Rb2NaZrOF5 (I4mm), neutral Na-on-Rb antisite, 30-atom cell; HSE06; calculated max. energy gap near E_F: 6.612 eV; calculated gap between the highest occupied and lowest unoccupied levels: 6.612 eV
orthorhombic Cu3Se2Te2V (Cmm2), P-for-Te substitution, substitution level 1/8; LDA; calculated max. energy gap near E_F: 0.422 eV; calculated gap between the highest occupied and lowest unoccupied levels: 0.000 eV